DFT results

| Formula | System | Theory | Remark | Enthalpy relative to the separated reactants at 298 K [kJ/mol] |
|---|---|---|---|---|
| product complex of the gas-phase protolysis RhCp(CO)2 + HCl → RhCl(CO)2 + CpH | singlet | r²SCAN-D4//ωB97X-D3(BJ) | not checked against measurements | -21.3 |
| intermediate of the gas-phase ligand exchange MoCp(CO)2(NO) + AlH3 → MoH(CO)2(NO) + AlH2Cp | singlet, with both the old and the new bonds | ωB97M-V//ωB97X-D3(BJ) | not checked against measurements | -30.1 |
| the reactant complex of the gas-phase oxidative addition PtCl2(CO) + HCl → PtHCl3(CO) | singlet | r²SCAN-D4//ωB97X-D3(BJ) | not checked against measurements | -80.5 |
| gas-phase pre-insertion complex of MoO2Br2 and SiF2 leading to MoO2(SiBrF2)Br | singlet | r²SCAN-D4//ωB97X-D3(BJ) | not checked against measurements | -37.3 |
| reactant-side complex (gas-phase oxidative addition, CuI + SiH2Cl2 → CuH(SiHCl2)I) | singlet | PBE0-D3(BJ)//ωB97X-D3(BJ) | not checked against measurements | -78.0 |
| product complex that precedes separation into CH3OH and Si(OSiH3)3(SCH2CH3) in the vapor-phase CH3CH2SH + Si(OCH3)(OSiH3)3 reaction | singlet; second reactant: a molecular model of a methoxy group; surface modeled: silica | PBE0-D3(BJ)//ωB97X-D3(BJ) | not checked against measurements | 19.6 |
| product complex of the gas-phase silylation TiCpCl3 + SiH4 → Ti(SiH3)Cl3 + CpH | singlet | r²SCAN-D4//ωB97X-D3(BJ) | not checked against measurements | 163.1 |
| pre-reactive complex for gas-phase ligand exchange between MoO2F2 and AlH3 to form MoH(O)2F and AlH2F | singlet | PW6B95-D3(BJ)//ωB97X-D3(BJ) | not checked against measurements | -128.2 |